Computed values

- Pt₃ZnS₄O₂ [Amm2]: DFT (r2SCAN) (remark: doubtful: it includes the strain energy of another functional's geometry) enthalpy of mixing ΔH_mix from the Cmmm end members Pt₃ZnO₆ and Pt₃ZnS₆ 66.24 meV/atom